Calculated properties

α-alumina, carbon–hydrogen defect pair (C(O)–H(i)), charge -1, atom: Al with 5 O at 1.87 to 2.09 Å and 1 C at 1.88 Å, 1.9 Å from the defect by r2SCAN meta-GGA -> net Bader charge on Al in the ground state 2.46 e, shift in the QTAIM atomic charge of Al from its value in the defect-free crystal -0.05 e
(101) wall between head-to-tail 90° domains in the polar o-phase (Pca21) of Zr0.75Hf0.25O2, a twin that exchanges a and c, by the operation (c,-b,a), cations ordered with one Hf in each 12-atom cell by r²SCAN+rVV10 (remark: not checked against measurements) -> DW energy 600.4 mJ/m², rigid-wall hopping barrier for one step, O staying in its cation tetrahedron 64.3 mJ/m², intrinsic coercive field for rigid wall motion at 0 K, with O atoms staying within their cation tetrahedra 6.2 MV/cm, ΔP across the domain wall with O confined to its cation tetrahedron 74.8 μC cm⁻², expansion perpendicular to the domain wall 3 pm
the reaction SiBr3I* → SiBr2I* + Br* on Si-terminated TiSi(210) (axes b < c < a) by optB88-vdW//rev-vdW-DF2 (remark: not checked against measurements) -> ΔE_rxn (species adsorbed separately) -1.99 eV
tetragonal (P42/nmc) HfO2 with Y on 12.5% of the cation sites and compensating vacancies on 3.12% of the O sites, with the dopants filling adjacent cation planes in turn, normal to the polar phase's a axis, Hf28Y4O62 periodic cell, no epitaxial constraint, relaxed lattice by r²SCAN+rVV10 (remark: the tetragonal cell is distorted, and is tetragonal only on average) -> V per cation 33.46 Å^3
the reaction Nb(CH3)3Cl* → Nb(CH3)2Cl* + CH3* on Si-terminated NbSi2(10-12) by harmonic transition-state theory on RPBE//rev-vdW-DF2 (remark: the path may rise further; the barrier may be too low, as DFT didn't follow the whole path; only an estimate, as no saddle converged) -> log10 k_fwd (s⁻¹) at 200 °C 12.1, log10 k_fwd (s⁻¹) at 300 °C 12.2, log10 k_fwd (s⁻¹) at 400 °C 12.2
the gas-phase oxidative addition Rh(EtCp) + SiH4 → RhH(EtCp)(SiH3) by ωB97X-D3(BJ) -> transition-state entropy at 298 K and 1 bar (relative to the separated reactants, triplet path, step 2 of 2) -139.3 J/(mol K), zero-point contribution to the transition-state enthalpy (relative to the separated reactants, triplet path, step 2 of 2) 0.2 kJ/mol
amorphous In-Ga-Zn-O (In:Ga:Zn = 1:1:4), O atom (bonded to 1 In and 3 Zn at 1.91 to 2.13 Å), no defects, quench #4 by r2SCAN meta-GGA (remark: such values missed their lab check; a learned potential made the glass) -> C_Q (e²qQ/h) of ¹⁷O 3.09 MHz, electric field gradient asymmetry parameter 0.72
the gas-phase dissociative ionization e⁻ + CoMe(CO)2 → Co(CO)2⁺ + CH3 + 2 e⁻ by CCSD(T)//ωB97X-D3(BJ) (remark: not checked against measurements) -> reaction threshold energy from thermochemistry at 0 K 8.90 eV
bare Ru(0001), C atom (in C6H18N3Ti; bonded to 3 H and N; C-N 1.46 Å; one of 5 alike) of the adsorbed product of the step Ti(NMe2)4 → Ti(NMe2)3* + NMe2*, coverage 0.99 per nm² by RPBE ΔSCF on r²SCAN+rVV10 geometries (remark: its lab check passed, but had no case like this; the product may have lower forms) -> C 1s binding energy (referenced to the Fermi level, calibrated to one measured line) 285.36 eV
dissociation of adsorbed CH3NHCH2C into adsorbed CH3NHCHC and H on Ni(111) by RPBE//rev-vdW-DF2 -> activation energy from the adsorbed reactant 0.84 eV
GaN(0001) with H background coverage around the reaction site, reaction CH3* + H* → CH4(g) (recombinative desorption) at two neighbouring top atoms (Ga-CH3 and Ga-H), 0.75 ML H coverage, 1.05 nm² surface cell by RPBE//r²SCAN+rVV10 (remark: r2SCAN+rVV10 missed its lab check on barriers) -> barrier height 2.37 eV, ΔE‡_rev (adsorbed products) 0.71 eV
B-tantalum pentoxide, fluorine substitutional on oxygen (F(O)), Wyckoff position 8f, coordinated by 2 Ta at 1.92 Å on average by r²SCAN with HSE06 band edges (remark: a further charge may be stable; this method missed its lab check) -> highest stable charge q 1 e, lowest charge state that is stable 0.00 e
(Zn, Hf)-codoped w-AlN with Zn on 16.7% and Hf on 16.7% of cation sites, film orientation (0001), +1% biaxial strain, Al32Zn8Hf8N48 simulation cell, one quasi-random structure by r²SCAN+rVV10 -> mean net Bader charge of Al 2.49 e, mean net Bader charge of Zn 1.09 e, mean net Bader charge of Hf 2.34 e, mean net Bader charge of N -2.23 e
boron arsenide in F-43m, three-layer twin on (111), interface pair recurring every 50 Å by TASK on r²SCAN geometries (remark: not checked against measurements; a shift away from the gap comes only from the repetition) -> computed decrease in band gap -0.008 eV, ΔEv relative to the perfect crystal 0.036 eV, conduction band minimum relative to that of the pristine bulk 0.044 eV
gas-phase dissociative ionization e⁻ + In(SiMe3)Cl2 → In(SiMe3)Cl⁺ (rearranged) + Cl + 2 e⁻ by B2GP-PLYP-D3(BJ)//ωB97X-D3(BJ) (remark: not checked against measurements) -> reaction threshold energy from thermochemistry at 0 K 8.77 eV
a-HfO2 functionalized with OH at 6.7 groups/nm², C atom (bonded to H and 2 C; one of 4 alike) of intact adsorbed benzotriazole, adsorbate coverage of 0.84 per nm² by PBEsol ΔSCF on r²SCAN+rVV10 geometries (remark: its lab check passed, but had no case like this; one small patch, and a learned potential made the glass) -> C 1s BE (vs. E_vac of the adsorbate-free surface, one-point calibration to experiment) 289.82 eV